DFT results

When Ba3InCl3F6 in P63/m is calculated with r2SCAN, the strongest infrared line is 169 cm-1, the strongest infrared line's intensity is 392 km/mol, the total infrared intensity is 2597 km/mol and the highest polar longitudinal frequency is 452 cm-1. We ran r2SCAN+rVV10 and r2SCAN on BiS2 in P21 and found that its strongest infrared line is 81 cm-1, its strongest infrared line's intensity is 763 km/mol, its total infrared intensity is 1793 km/mol and its highest polar longitudinal frequency is 488 cm-1. When MnC10O2N8H8 in P-1 is calculated with r2SCAN+rVV10 and HSE06, the strongest infrared line is 2246 cm-1, the strongest infrared line's intensity is 4394 km/mol, the total infrared intensity is 10515 km/mol and the highest polar longitudinal frequency is 3210 cm-1. When Ba4MgGe2N6 in Fddd is calculated with r2SCAN, the strongest infrared line is 386 cm-1, the strongest infrared line's intensity is 2689 km/mol, the total infrared intensity is 13038 km/mol and the highest polar longitudinal frequency is 754 cm-1. When LaTiTaO6 in C2 is calculated with r2SCAN, the strongest infrared line is 350 cm-1, the strongest infrared line's intensity is 1339 km/mol, the total infrared intensity is 11533 km/mol and the highest polar longitudinal frequency is 794 cm-1. We ran r2SCAN+rVV10 and r2SCAN on LuSBr in Pmmn and found that its strongest infrared line is 250 cm-1, its strongest infrared line's intensity is 460 km/mol, its total infrared intensity is 860 km/mol and its highest polar longitudinal frequency is 348 cm-1. When Ba3MgRhO6 in R-3c is calculated with PBEsol+U, the strongest infrared line is 521 cm-1, the strongest infrared line's intensity is 2229 km/mol, the total infrared intensity is 7963 km/mol and the highest polar longitudinal frequency is 601 cm-1. When inverse spinel NiFe2O4 in Imma is calculated with r2SCAN+U and HSE06, the strongest infrared line is 543 cm-1, the strongest infrared line's intensity is 920 km/mol, the total infrared intensity is 5519 km/mol and the highest polar longitudinal frequency is 707 cm-1. When C3H3CsN2O3S in P21/c is calculated with r2SCAN+rVV10 and r2SCAN, the strongest infrared line is 3312 cm-1, the strongest infrared line's intensity is 1072 km/mol, the total infrared intensity is 4852 km/mol and the highest polar longitudinal frequency is 3331 cm-1. We ran r2SCAN on TaVO5 in Pnma and found that its strongest infrared line is 727 cm-1, its strongest infrared line's intensity is 2512 km/mol, its total infrared intensity is 16902 km/mol and its highest polar longitudinal frequency is 1073 cm-1. We ran r2SCAN+U and HSE06 on Ca2NiF6 in P42/mnm and found that its strongest infrared line is 384 cm-1, its strongest infrared line's intensity is 941 km/mol, its total infrared intensity is 2321 km/mol and its highest polar longitudinal frequency is 522 cm-1. We ran r2SCAN+U and HSE06 on CaMnTi(PO4)3 in Cc and found that its strongest infrared line is 921 cm-1, its strongest infrared line's intensity is 2142 km/mol, its total infrared intensity is 21945 km/mol and its highest polar longitudinal frequency is 1260 cm-1. When Cs3VO(CO3)(O2)2 in Cm is calculated with r2SCAN, the strongest infrared line is 1567 cm-1, the strongest infrared line's intensity is 1615 km/mol, the total infrared intensity is 4922 km/mol and the highest polar longitudinal frequency is 1607 cm-1. We ran r2SCAN+rVV10 and r2SCAN on orthorhombic HgO and found that its strongest infrared line is 578 cm-1, its strongest infrared line's intensity is 467 km/mol, its total infrared intensity is 838 km/mol and its highest polar longitudinal frequency is 664 cm-1. We ran r2SCAN on Ba6Ti5OS15 in C2221 and found that its strongest infrared line is 652 cm-1, its strongest infrared line's intensity is 2365 km/mol, its total infrared intensity is 25589 km/mol and its highest polar longitudinal frequency is 693 cm-1. When Bi7Ta3O18 in C2/m is calculated with r2SCAN, the strongest infrared line is 134 cm-1, the strongest infrared line's intensity is 4856 km/mol, the total infrared intensity is 43048 km/mol and the highest polar longitudinal frequency is 877 cm-1. We ran r2SCAN on BaAg2SnS4 in I222 and found that its strongest infrared line is 176 cm-1, its strongest infrared line's intensity is 315 km/mol, its total infrared intensity is 1945 km/mol and its highest polar longitudinal frequency is 368 cm-1. When SrMnTeO6 in P312 is calculated with r2SCAN+U and HSE06, the strongest infrared line is 480 cm-1, the strongest infrared line's intensity is 2884 km/mol, the total infrared intensity is 6152 km/mol and the highest polar longitudinal frequency is 729 cm-1. When LiCaAlF6 in P-31c is calculated with r2SCAN, the strongest infrared line is 580 cm-1, the strongest infrared line's intensity is 688 km/mol, the total infrared intensity is 2819 km/mol and the highest polar longitudinal frequency is 716 cm-1. When Ba3Sr3As4P2 in P-62m is calculated with r2SCAN+rVV10 and r2SCAN, the strongest infrared line is 199 cm-1, the strongest infrared line's intensity is 729 km/mol, the total infrared intensity is 2466 km/mol and the highest polar longitudinal frequency is 224 cm-1. When Cs3Mg2Cl7 in I4/mmm is calculated with r2SCAN+rVV10 and r2SCAN, the strongest infrared line is 249 cm-1, the strongest infrared line's intensity is 741 km/mol, the total infrared intensity is 2235 km/mol and the highest polar longitudinal frequency is 312 cm-1. We ran r2SCAN on NaP4N7 in C2/c and found that its strongest infrared line is 870 cm-1, its strongest infrared line's intensity is 2294 km/mol, its total infrared intensity is 17648 km/mol and its highest polar longitudinal frequency is 1427 cm-1. When U2SiO8·2H2O in Fddd is calculated with r2SCAN, the strongest infrared line is 3646 cm-1, the strongest infrared line's intensity is 3308 km/mol, the total infrared intensity is 15885 km/mol and the highest polar longitudinal frequency is 3680 cm-1. When Sn4TeS3 in Pm is calculated with r2SCAN+rVV10 and r2SCAN, the strongest infrared line is 175 cm-1, the strongest infrared line's intensity is 1250 km/mol, the total infrared intensity is 5293 km/mol and the highest polar longitudinal frequency is 296 cm-1. We ran r2SCAN on CuGa(SO4)2 in C2/m and found that its strongest infrared line is 1058 cm-1, its strongest infrared line's intensity is 2411 km/mol, its total infrared intensity is 8182 km/mol and its highest polar longitudinal frequency is 1271 cm-1. When HgZnTe2 in Cm is calculated with r2SCAN+rVV10 and r2SCAN, the strongest infrared line is 170 cm-1, the strongest infrared line's intensity is 90.5 km/mol, the total infrared intensity is 584 km/mol and the highest polar longitudinal frequency is 193 cm-1. When Ca3SbP in Pnma is calculated with r2SCAN+rVV10 and r2SCAN, the strongest infrared line is 293 cm-1, the strongest infrared line's intensity is 417 km/mol, the total infrared intensity is 2333 km/mol and the highest polar longitudinal frequency is 345 cm-1. When Ag4TiSe4 in I-42m is calculated with r2SCAN+rVV10 and r2SCAN, the strongest infrared line is 304 cm-1, the strongest infrared line's intensity is 455 km/mol, the total infrared intensity is 840 km/mol and the highest polar longitudinal frequency is 315 cm-1. When MnTi4(PO4)6 in R-3 is calculated with r2SCAN+U and HSE06, the strongest infrared line is 948 cm-1, the strongest infrared line's intensity is 12249 km/mol, the total infrared intensity is 53568 km/mol and the highest polar longitudinal frequency is 1283 cm-1. When CaV2O(PO4)2 in Pnma is calculated with r2SCAN+U and HSE06, the strongest infrared line is 1052 cm-1, the strongest infrared line's intensity is 1099 km/mol, the total infrared intensity is 12108 km/mol and the highest polar longitudinal frequency is 1261 cm-1. We ran r2SCAN+rVV10 and r2SCAN on HfTiS4 in C2/m and found that its strongest infrared line is 129 cm-1, its strongest infrared line's intensity is 1884 km/mol, its total infrared intensity is 6361 km/mol and its highest polar longitudinal frequency is 363 cm-1. When BaLaCuTe3 in Pnma is calculated with r2SCAN+rVV10 and r2SCAN, the strongest infrared line is 121 cm-1, the strongest infrared line's intensity is 329 km/mol, the total infrared intensity is 976 km/mol and the highest polar longitudinal frequency is 177 cm-1.